DFT results

Q: What does DFT-PBEsol give for the (1 1 0) face of tetragonal TiCoNiCu (space group P4mm, #99) (d_slab = 8.4 Å)?
A: The average distance from each atom to its closest neighbor is 2.381 Å, the slab thickness between the outermost nuclei is 6.703 Å and the shortest interatomic distance is 2.303 Å.

Task: estimate the r²SCAN+D3(BJ) result for a sheet of HgTeCl (space group P-1) (2 layers).
Answer: average distance from each atom to its closest neighbor 2.626 Å, thickness d from the bottommost to the topmost atom 8.984 Å and mean layer spacing 5.739 Å